W2S3Se [Pmm2] by PBE+D3(BJ) -> total-energy difference E − E(ordered Pmn21) 0.810 meV atom⁻¹